3R-AlCuO2 (under biaxial strain of +2.4% in the (0001) plane, other dimensions fixed) was studied in PET-OMAD-S (machine-learned potential), where its E_strain equals 12.53 meV atom⁻¹ and its half-trace of the in-plane stress tensor (compression negative) equals 8.002 GPa.
monoclinic Bi4AuSn4Cu (C2, monoclinic) (+0.8% (001) biaxial strain) was studied in SevenNet-0 (machine-learned potential), where its E_strain equals 0.544 meV atom⁻¹ and its half-trace of the in-plane stress tensor (compression negative) equals 0.387 GPa.